Calculated properties

Crystal, Space group, System, Method, Result, measured
Hf2N2Te, #139, -, r2SCAN+rVV10, D_calc 10.04 g/cm³; formation energy with respect to competing phases 92 meV/atom; cohesive energy (E_coh) 6.69 eV/atom, -
As2SeS2, #31, -, r2SCAN+rVV10, D_calc 3.73 g/cm³; formation energy with respect to competing phases 65 meV/atom; cohesive energy (E_coh) 3.10 eV/atom, -
LiBiTe2, #227, -, r2SCAN+rVV10, D_calc 6.68 g/cm³; formation energy with respect to competing phases 6 meV/atom; cohesive energy (E_coh) 2.90 eV/atom, -
MnOF2·2H2O, #12, -, r2SCAN+rVV10, D_calc 2.84 g/cm³; formation energy with respect to competing phases 59 meV/atom; cohesive energy (E_coh) 3.91 eV/atom, -
GaO, #44, -, r²SCAN, D_calc 4.65 g/cm³; cohesive energy (E_coh) 4.57 eV/atom, -
Cd4Ni3Co2Se9, #5, -, r²SCAN, D_calc 5.60 g/cm³; formation energy with respect to competing phases 76 meV/atom; cohesive energy (E_coh) 3.25 eV/atom, -
Na2AuBi, #63, -, r2SCAN+rVV10, D_calc 7.19 g/cm³; formation energy with respect to competing phases -20 meV/atom; cohesive energy (E_coh) 2.57 eV/atom, -
Al4Si4C7, #164, -, GGA-PBE, D_calc 3.05 g/cm³; formation energy with respect to competing phases 79 meV/atom; cohesive energy (E_coh) 5.87 eV/atom, -
TiCrH4, #123, -, r²SCAN, D_calc 4.13 g/cm³; formation energy with respect to competing phases 0 meV/atom; cohesive energy (E_coh) 3.20 eV/atom; total density of states (TDOS) at E_F 0.24 per eV per atom, -
Eu(N3)F, #129, -, r²SCAN, D_calc 5.11 g/cm³; formation energy with respect to competing phases 124 meV/atom; cohesive energy (E_coh) 4.84 eV/atom, -
Cu3O4, #223, -, r²SCAN, D_calc 5.87 g/cm³; cohesive energy (E_coh) 3.81 eV/atom; total density of states (TDOS) at E_F 0.45 per eV per atom, -
Eu2SiSe4, #11, -, r2SCAN+rVV10, D_calc 5.82 g/cm³; cohesive energy (E_coh) 4.48 eV/atom, -
Ba3BiO3Br3, #62, -, r2SCAN+rVV10, D_calc 5.56 g/cm³; formation energy with respect to competing phases 9 meV/atom; cohesive energy (E_coh) 4.71 eV/atom, -
Y2PtSn, I41md, no spin, r²SCAN, D_calc 8.17 g/cm³; cohesive energy (E_coh) 5.36 eV/atom; total density of states (TDOS) at E_F 0.494 per eV per atom, -
Cs2Ti2Sb2O, #12, -, r²SCAN, D_calc 4.54 g/cm³; formation energy with respect to competing phases 72 meV/atom; cohesive energy (E_coh) 3.82 eV/atom; total density of states (TDOS) at E_F 0.50 per eV per atom, -
Hf6RuTe2, #189, -, GGA-PBE, D_calc 12.42 g/cm³; cohesive energy (E_coh) 6.01 eV/atom; total density of states (TDOS) at E_F 0.56 per eV per atom, -
CsRaLuCl6, #7, -, GGA-PBE, D_calc 3.88 g/cm³; cohesive energy (E_coh) 3.99 eV/atom, -
2H delafossite AgAlO2, -, -, r2SCAN+rVV10, D_calc 6.35 g/cm³; formation energy with respect to competing phases -60 meV/atom; cohesive energy (E_coh) 5.38 eV/atom, -
LiSc2SbO6, #31, -, GGA-PBEsol, D_calc 4.50 g/cm³, -
CsNi(CN)2Cl, I4/mmm, -, r²SCAN, D_calc 3.33 g/cm³; formation energy with respect to competing phases 149 meV/atom; cohesive energy (E_coh) 4.99 eV/atom, -
CaCO3, #63, -, r²SCAN, D_calc 2.63 g/cm³; formation energy with respect to competing phases 26 meV/atom; cohesive energy (E_coh) 6.05 eV/atom, "CaCO3 (R-3c): cohesive energy 5.916 eV per atom; CaCO3 (calcite, R-3c): density 2.7 g/cm³"
CsTaF6, #132, -, r²SCAN, D_calc 4.26 g/cm³; formation energy with respect to competing phases 17 meV/atom; cohesive energy (E_coh) 5.26 eV/atom, -
LiCu2Ga, #225, -, r²SCAN, D_calc 6.87 g/cm³; formation energy with respect to competing phases 6 meV/atom; cohesive energy (E_coh) 3.24 eV/atom; total density of states (TDOS) at E_F 0.26 per eV per atom, -
NaZnSn2, #20, -, r²SCAN, D_calc 5.18 g/cm³; formation energy with respect to competing phases 61 meV/atom; cohesive energy (E_coh) 2.37 eV/atom; total density of states (TDOS) at E_F 0.36 per eV per atom, -
Ca2CuCoO4, #123, -, r2SCAN+U, D_calc 4.67 g/cm³; formation energy with respect to competing phases 62 meV/atom; total density of states (TDOS) at E_F 0.05 per eV per atom, -
CsFe2P2, I4/mmm, -, r2SCAN+rVV10, D_calc 4.73 g/cm³; formation energy with respect to competing phases -38 meV/atom; cohesive energy (E_coh) 4.04 eV/atom; total density of states (TDOS) at E_F 0.38 per eV per atom, -
CsRhSn4, #140, -, r²SCAN, D_calc 6.10 g/cm³; cohesive energy (E_coh) 3.50 eV/atom; total density of states (TDOS) at E_F 0.19 per eV per atom, -
Ba3Er2O6, #64, -, r²SCAN, D_calc 6.94 g/cm³; formation energy with respect to competing phases 28 meV/atom, -
Na2MgIn2S5, R3m, -, r²SCAN, D_calc 3.71 g/cm³; formation energy with respect to competing phases 30 meV/atom; cohesive energy (E_coh) 3.53 eV/atom, -
RbW2OF5, #22, -, r2SCAN+rVV10, D_calc 7.22 g/cm³; cohesive energy (E_coh) 5.03 eV/atom, -
TlIn5Se8, C2/m, -, r2SCAN+rVV10, D_calc 6.22 g/cm³; formation energy with respect to competing phases 1 meV/atom; cohesive energy (E_coh) 3.33 eV/atom, -
ThPS, #129, -, r²SCAN, D_calc 7.55 g/cm³; formation energy with respect to competing phases 24 meV/atom; cohesive energy (E_coh) 5.86 eV/atom; total density of states (TDOS) at E_F 0.31 per eV per atom, -